Simulation summary

HSE03 run on tetragonal rutile VO2 finished: largest atomic spin magnetic moment = 0.844 μB